Simulation summary

Na2HfGeTe4 [P2/m] was studied in r2SCAN+rVV10 shifted to the HSE06 gap, where its long-wavelength limit of the optical refractive index n∞ equals 3.42, its optical dielectric constant equals 11.7, its optical constant n at 589 nm equals 4.37, its birefringence Δn at long wavelengths equals 0.822, its Δn(589 nm) equals 0.303 and its absorption threshold for vertical transitions at α = 1 μm⁻¹ equals 1.30 eV.